Formula; Space group; System; Theory; Remark; Result
gas-phase dissociative electron attachment e⁻ + Se(NEt2)(OH) → Se(OH) + NEt2⁻; -; -; PBE0-D3(BJ)//ωB97X-D3(BJ); not checked against measurements; thermochemical onset at 0 K 1.57 eV
a parallel bilayer of GaSe-type InS in AbbA BccB stacking; -; sites lettered from the bottom, anions in capitals; rev-vdW-DF2; not checked against measurements; "vacuum-aligned VBM (upper-side vacuum) -6.300 eV; CB edge position vs. top vacuum level -5.015 eV"
a-GeSe2; -; one Xe atom, at rest in the deepest energy well of a single cell, centered 1.84 Å from the closest atom of the undisturbed matrix, with a closest contact of 3.60 Å between Xe and Se; r2SCAN+rVV10; "a learned potential made the glass; counted from a lower form of the glass"; "highest harmonic frequency from the guest-only partial Hessian 60 cm-1; harmonic wavenumber ν̃ of the 2nd highest guest mode in a rigid glass matrix 40 cm-1; 3rd largest harmonic wavenumber of the guest species with the host immobilized 30 cm-1"
AlN; -; complex of a Ga substitutional on Al and a vacancy on the N sublattice, charge 0, spin 1/2, about C1 symmetry, nucleus: N with 4 Al at 1.88 to 1.90 Å, 4.79 Å from the atom with the most spin; PBEsol on HSE06 geometries; -; "a_iso(¹⁴N) 16.0 MHz; nitrogen-14 anisotropic hyperfine parameter (A∥ − a)/2 1.69 MHz; ¹⁴N nuclear quadrupole coupling constant -0.12 MHz; integrated spin magnetization in the atom's Voronoi volume 0.041 electrons"
amorphous InGaZnO4 generated with a cooling rate of 270 K/ps; -; "O atom (bonded to 2 Ga and 1 Zn; 3.34 Å from the defect) at an O vacancy with one H 2.3 Å away (charge -1; as H on metal; the missing O was bonded to 2 In and 2 Zn; the metals nearest to the vacant site are Zn at 1.6 Å, In at 1.8 Å, Zn at 1.9 Å, In at 2.3 Å and Ga at 3.4 Å)"; r²SCAN; "not checked against measurements; a learned potential made the glass; it may ionize in a larger cell; metals trap two of the electrons, and in HSE06 such forms are almost never as stable as charge +1; without the cell's charged background, about 0.2 eV higher per unit of positive charge; with the core hole its sign may differ"; "O 1s binding energy shift in the initial-state approximation, relative to the O mean in the pristine film 0.02 eV; O 1s binding energy shift in the initial-state approximation, relative to the same atom without the defect -0.07 eV"
the gas-phase dissociative ionization e⁻ + CrO2Et2 → Cr(O)Et2⁺ (rearranged) + O + 2 e⁻; -; -; B2GP-PLYP-D3(BJ)//ωB97X-D3(BJ); "not checked against measurements; the double hybrid and the other functionals disagree; spin-contaminated"; thermochemical onset at 0 K 13.70 eV
(101) surface of α-cristobalite SiO2 with 4.9 Q³ silanols/nm²; -; "band of the O-H stretch of weakly hydrogen-bonded OH bonded to Si (the higher in wavenumber of 2 such; 2 modes per cell) at the reacting site before the step O-H* + Hf(NEtMe)4 → O-Hf(NEtMe)3* + HNEtMe, simulation cell of 1.6 nm²"; GGA-PBEsol; "not checked against measurements; rough, from few k-points"; IR band intensity per simulation cell (sum over both field directions parallel to the surface) 790 km/mol
zinc-blende InP; F-43m; Ru on In's site, net spin 0 μB at charge +1 and 1 μB at charge 0; HSE; such values missed their lab check; "spectral width of the emission at T = 0 K (e⁻ capture, initial q = +1) 0.14 eV; PL FWHM (0 K, hole capture, initial charge 0) 0.14 eV"
the gas-phase dissociative ionization e⁻ + Zr(NMe2)3(O2CH) → Zr(NMe2)2(O2CH)⁺ + NMe2 + 2 e⁻; -; -; ωB97M-V//ωB97X-D3(BJ); not checked against measurements; thermochemical onset at 0 K 8.97 eV
non-crystalline In–Ga–Zn oxide with [In]:[Ga]:[Zn] = 1:3:2; -; "O atom (neighbours Ga at 1.83 Å (which has 4 O), Zn at 1.97 Å (4 O), In at 2.10 Å (4 O); 3.11 Å from the defect) at an O vacancy holding one H (charge 0; as H on metal; the missing O was bonded to 1 In and 2 Ga; nearest metals Ga at 1.8 Å, Ga at 2.0 Å, In at 2.4 Å, Zn at 3.3 Å and In at 3.6 Å)"; HSE06 on r2SCAN geometries; "a learned potential made the glass; this form is never the stable one in HSE06"; "Ns↑ − Ns↓ in the atom's PAW sphere 0.008 electrons; atomic p spin population (PAW sphere) 0.062 electrons"
ZrO2 on SiO2 (both amorphous); -; "O atom (bonded to 1 H at 0.96 Å, 1 Si at 1.67 Å and 1 Zr at 2.28 Å; bonded to the added H; 1.6 Å into the amorphous SiO2 from the interface) at interstitial H (charge +1; 2.0 Å into the amorphous SiO2 from the interface) in a stack"; PBEsol ΔSCF on HSE06 geometries; "atoms' shifts narrowly missed their lab check; one small model of the interface; not converged with the cell's size"; "O 1s BE shift vs. the same atom without the defect 3.27 eV; initial-state contribution to the O 1s core-level shift relative to the same atom without the defect 2.34 eV"
N on O's site near the interface of amorphous Al2O3 on amorphous InGaZnO4; -; 2.5 Å into the amorphous InGaZnO4 from interface 1; HISS; "one site in one model; the glass itself may hold the carrier; includes a wider rearrangement of the stack; the same calculation in HSE06 missed its lab check"; thermodynamic transition level ε(+5/-1) relative to the valence band maximum of amorphous InGaZnO4 2.71 eV
monoclinic HfO2; P21/c; Si on Hf's site next to Ti on Hf's site, charge +1, spin 1/2, about C1 symmetry, nucleus: O with 3 Hf at 2.07 to 2.18 Å and 1 O at 2.16 Å, 2.16 Å from the atom with the most spin; r2SCAN on HSE06 geometries; "a lower, rearranged state exists; in a test radical the isotropic part was over 25% off the all-electron value"; "isotropic ¹⁷O hyperfine constant A_iso -94.0 MHz; anisotropic part b of the ¹⁷O hyperfine interaction (A∥ = a_iso + 2b) -75.0 MHz"
Ge(100)-(2×1), with one SH and one H on each dimer, and every SH on the same side of the row; -; "band of the antisymmetric C-H stretch of CH3 bonded to N (the lower in wavenumber of 2 such; 9 modes per cell) at the reacting site after the step S-H* + Hf(NMe2)4 → S-Hf(NMe2)3* + HNMe2, 1.3 nm² cell"; r2SCAN+rVV10; the product may have lower forms; "mean internuclear distance r of the bonds taking part in the stretch 1.101 Å; axial component of the bond's Cartesian interatomic force constant 27.6 eV/Å²"
amorphous Ga2O3; -; "O atom (bonded to 3 Ga; 2.45 Å from the defect) (the lower in shift of 2 such) at an O vacancy holding two H (charge 0; as two H on metals; the missing O was bonded to 3 Ga; nearest metals Ga at 1.9 Å, Ga at 2.2 Å, Ga at 2.6 Å, Ga at 2.7 Å and Ga at 2.9 Å)"; r²SCAN; "not checked against measurements; a learned potential made the glass; with the core hole its sign may differ"; "O 1s binding energy shift in the initial-state approximation, relative to the O mean in the pristine film 0.39 eV; O 1s binding energy shift in the initial-state approximation, relative to the same atom without the defect 0.10 eV"
WOF4(g) + CH3CH(CH3)OH(g) → WO(CH3CH(CH3)O)F3(g) + HF(g); -; -; ωB97X-D3(BJ); -; "W–O internuclear separation for the new bond in the first-listed product 1.84 Å; Mayer bond order (MBO) of the newly formed W–O bond in the first product 1.20; Hirshfeld charge q(W) in the first product 0.92 e; new H–F bond length in the second product 0.93 Å; Mayer bond order between the newly bonded H and F atoms in the second product 0.97"